[PBE] LiPt in P-6m2, (11-20) surface plane, d_slab = 4.1 Å: mean distance to the nearest neighbour = 2.654 Å, distance between the film's outermost nuclei = 3.269 Å, shortest distance between two atoms = 2.578 Å
[PBE] VN in P63/mmc, (10-10) surface plane, d_slab = 9.5 Å: mean distance to the nearest neighbour = 2.021 Å, distance between the film's outermost nuclei = 8.385 Å, shortest distance between two atoms = 1.973 Å
[r2SCAN] Sc4InN5 in I4/mmm, (110) surface, 6.8 Å film: mean distance to the nearest neighbour = 2.206 Å, distance between the film's outermost nuclei = 4.635 Å, shortest distance between two atoms = 2.176 Å
[PBE] CaFeCoP2 in I-4m2, (100) surface plane, d_slab = 3.8 Å (remark: doubtful): mean distance to the nearest neighbour = 2.284 Å, distance between the film's outermost nuclei = 2.344 Å, shortest distance between two atoms = 2.126 Å
[PBEsol] RuNiSi2 in P21, (001) surface plane, d_slab = 4.6 Å: mean distance to the nearest neighbour = 2.351 Å, distance between the film's outermost nuclei = 2.948 Å, shortest distance between two atoms = 2.313 Å
[PBE] ZnHfSb2 in R3m, (11-20) surface, 4.5 Å film: mean distance to the nearest neighbour = 2.714 Å, distance between the film's outermost nuclei = 2.489 Å, shortest distance between two atoms = 2.663 Å
[LDA] MgZn2O3 in C2/m, (100) surface plane, d_slab = 13.4 Å: mean distance to the nearest neighbour = 2.043 Å, distance between the film's outermost nuclei = 11.85 Å, shortest distance between two atoms = 1.990 Å
[PBE] CuP2 in P21/c, (001) surface plane, d_slab = 13.9 Å: mean distance to the nearest neighbour = 2.224 Å, distance between the film's outermost nuclei = 12.84 Å, shortest distance between two atoms = 2.159 Å
[PBEsol] TaN, (10-10)-oriented film, approx. thickness 8 Å, Ru instead of the outermost Ta: mean distance to the nearest neighbour = 2.034 Å, height between the outermost atoms = 5.460 Å, distance from a replaced site to the nearest atom of the rest of the film = 2.009 Å
[r2SCAN] AgCu in C2/m, (001) surface plane, d_slab = 8.6 Å: mean distance to the nearest neighbour = 2.571 Å, distance between the film's outermost nuclei = 7.031 Å, shortest distance between two atoms = 2.478 Å
[PBE] rock-salt PbS, (001) surface plane, d_slab = 9.0 Å: mean distance to the nearest neighbour = 2.896 Å, distance between the film's outermost nuclei = 5.823 Å, shortest distance between two atoms = 2.881 Å
[PBE] In2AlP3 in P-3m1, (10-10) surface plane, d_slab = 6.6 Å: mean distance to the nearest neighbour = 2.555 Å, distance between the film's outermost nuclei = 6.902 Å, shortest distance between two atoms = 2.412 Å
[PBE] BaAu2PbO4 in C2/m, (010) surface plane, d_slab = 3.8 Å: mean distance to the nearest neighbour = 2.086 Å, distance between the film's outermost nuclei = 2.314 Å, shortest distance between two atoms = 1.992 Å
[PBE+D3(BJ)] WMoS3Te in Pmn21, two-dimensional structure, thickness of 2 layers: mean distance to the nearest neighbour = 2.451 Å, height between the outermost atoms = 9.928 Å, mean spacing of the layers = 6.416 Å
[PBEsol] ZrMoN2 in P-6m2, (11-20) surface, 8.9 Å film: mean distance to the nearest neighbour = 2.100 Å, distance between the film's outermost nuclei = 7.591 Å, shortest distance between two atoms = 2.020 Å
[PBE] cubic PbF2, (111) surface plane, d_slab = 10.4 Å: mean distance to the nearest neighbour = 2.525 Å, distance between the film's outermost nuclei = 8.294 Å, shortest distance between two atoms = 2.514 Å
[PBE] InGaAlP3 in Imm2, (010) surface, 4.0 Å film: mean distance to the nearest neighbour = 2.345 Å, distance between the film's outermost nuclei = 3.459 Å, shortest distance between two atoms = 2.302 Å
[PBEsol] Ti2AgZn in P4/mmm, (110) surface, 8.0 Å film: mean distance to the nearest neighbour = 2.714 Å, distance between the film's outermost nuclei = 5.939 Å, shortest distance between two atoms = 2.669 Å
[PBE+D3(BJ)] SnSSe in P3m1, two-dimensional structure, thickness of 2 layers: mean distance to the nearest neighbour = 2.638 Å, height between the outermost atoms = 8.955 Å, mean spacing of the layers = 5.827 Å
[PBE+D3(BJ)] HfS2 in P63/mmc, sheet, 4 layers: mean distance to the nearest neighbour = 2.556 Å, height between the outermost atoms = 21.37 Å, mean spacing of the layers = 6.080 Å
[PBE] C49 TiSi2 in Cmcm, (001) surface, 3.6 Å film: mean distance to the nearest neighbour = 2.457 Å, distance between the film's outermost nuclei = 2.027 Å, shortest distance between two atoms = 2.370 Å
[PBEsol] NdNi2Si2 in I4/mmm, (100) surface plane, d_slab = 4.0 Å: mean distance to the nearest neighbour = 2.346 Å, distance between the film's outermost nuclei = 2.303 Å, shortest distance between two atoms = 2.252 Å
[PBE] MgTiO3, (0001)-oriented film, approx. thickness 9 Å, Sn instead of the outermost Ti: mean distance to the nearest neighbour = 1.909 Å, height between the outermost atoms = 7.558 Å, distance from a replaced site to the nearest atom of the rest of the film = 1.901 Å
[rev-vdW-DF2] CuSnS2 in P4mm, two-dimensional structure, thickness of 2 layers: mean distance to the nearest neighbour = 2.420 Å, height between the outermost atoms = 5.787 Å, mean spacing of the layers = 4.015 Å